DFT results

The (10-1) surface of As4Se4 (P21/c) was studied in r²SCAN+rVV10, where its surface energy equals 0.20 J/m². CuGaSiSe4 (#82) was studied in r²SCAN+rVV10, where its net moment equals 0.00 μB per atom. Within r²SCAN+rVV10, Ag2BeSnTe4 (I-42m) is found to have a shear modulus of 16 GPa and a Young's modulus of 43 GPa. La2CoSi (#160) was studied in r²SCAN+DMFT at 600 K with a fixed double counting, paramagnetic, where its paramagnet's gap by DMFT equals 0.0 eV, its mass enhancement by DMFT equals 1.08, its electronic heat capacity coefficient γ by DMFT, per formula unit equals 10.6 mJ/(mol K²), its largest instantaneous local moment along one axis by DMFT equals 1.39 μB and its paramagnet's largest lasting local moment along one axis by DMFT equals 0.11 μB. Within PBEsol, Ti6Ga2C (#123) (plane: (0 0 1), along: 1 0 0) is found to have an ideal shear strength of 16.05 GPa and a shear strain at the peak stress of 28 %. Within r2SCAN, Sc4Ir3 (#166) is found to have a volume of 18.6 Å³ per atom. Within HSE06, ordered Hf0.875Ti0.125O2 (#1) is found to have an energy of formation of -3.54 eV per atom. NaGaP (#12) was studied in HSE06, where its calculated band gap equals 1.05 eV. Within HSE06, mullite-type Bi2Al4O9 is found to have a calculated band gap of 4.10 eV. triclinic CaSi2O5 was studied in r2SCAN, where its density equals 3.55 g/cm³, its energy above competing phases equals 62 meV/atom and its cohesive energy equals 6.32 eV/atom. NbSbO5 (#15) was studied in r2SCAN, where its energy of formation equals -2.16 eV per atom. Within r²SCAN+rVV10, ordered Sr0.8Ca0.2Cl2 (#87) is found to have a density of 3.02 g/cm³, an energy above competing phases of 19 meV/atom and a cohesive energy of 4.43 eV/atom. the La2ZnGa3(102) surface (#69) was studied in r2SCAN, where its surface energy equals 0.99 J/m². Within r²SCAN+DMFT at 600 K with J = 0.6 eV and a fixed double counting, MnCo4Al3 (#47) (j: 0.6, double counting: fixed, bands: r2scan, kelvin: 600) is found to have a magnetic ions' share of the states at the poorer edge of the gap by DMFT, taken as 0 if there is no gap or a wide band sets it of 0.00 %. Ti3GeC2 (#194) (spin-paired calculation) was studied in r2SCAN, where its shear modulus equals 137 GPa and its Young's modulus equals 331 GPa. In the lab, Ti3GeC2 (312 MAX phase, P63/mmc) shows a Young's modulus of 343 GPa. In the lab, Ti3GeC2 (P63/mmc) shows a shear modulus of 142 GPa. Sc4GeN3 (#194) was studied in r²SCAN+rVV10, where its net moment equals 0.00 μB per atom. Within r2SCAN, LiMn(CO3)2 (#2) is found to have a density of 3.26 g/cm³, an energy above competing phases of -14 meV/atom and a cohesive energy of 5.48 eV/atom. alpha-CuV2O6 (P-1) was studied in r²SCAN+rVV10, where its volume equals 10.7 Å³ per atom. Sn2Te3 (#162) was studied in r²SCAN+rVV10, where its net moment equals 0.00 μB per atom. Within HSE06, RbYMnWO6 (#4) is found to have a calculated least direct gap of 3.40 eV. BaSr3Si4O12 (#5) was studied in diffusion Monte Carlo on cohesion (with LDA's fixed nodes), where its cohesive energy by diffusion Monte Carlo equals 6.178 eV per atom. Within r2SCAN, Na5AgO4 (#12) is found to have a density of 3.26 g/cm³, an energy above competing phases of -5 meV/atom and a cohesive energy of 3.15 eV/atom. BaSrSiO4 (#164) was studied in r2SCAN, where its calculated band gap equals 5.13 eV. the CaPt4Si2(211) surface (#136) was studied in r2SCAN, where its surface energy equals 1.30 J/m². Within r2SCAN, zinc-blende ZnSe (F-43m) is found to have a density of 5.27 g/cm³ and a cohesive energy of 2.85 eV/atom. When ZnSe (F-43m) is measured, the density is 5.28 g/cm³ (sphalerite) and the cohesive energy is 2.7 eV per atom (zincblende). K3CoI5 (Pnma) was studied in r²SCAN+U+rVV10, where its largest atomic moment equals 2.56 μB, its magnetisation equals 0.00 T and its lead of parallel spins over the best other order equals -3 meV per magnetic atom. Ge2Se3 (#14) was studied in HSE06, where its calculated band gap equals 1.16 eV. Experimentally, Ge2Se3 (amorphous) has an optical gap of 1.8 eV. the AgAu7Al2(105) surface (#139) was studied in r2SCAN, where its surface energy equals 0.93 J/m². Within r2SCAN, La2Mn2O3S2 (I4/mmm) is found to have a shear modulus of 47 GPa and a Young's modulus of 119 GPa. YMoO3 (Pnma) (gap: HSE06, wavelength: 589, thickness: 500) was studied in r²SCAN+U with independent particles and HSE06's gap, at long wavelengths, where its long-wave refractive index by independent particles equals 2.26 and its long-wave birefringence by independent particles equals 0.084. Within r2SCAN, Th2NiC2 (#139) is found to have a density of 10.39 g/cm³, an energy above competing phases of -56 meV/atom, a cohesive energy of 6.82 eV/atom and a states at Fermi level of 0.26 per eV per atom. Within r2SCAN, Pr2Co3OsGe4 (#115) is found to have a volume of 17.3 Å³ per atom.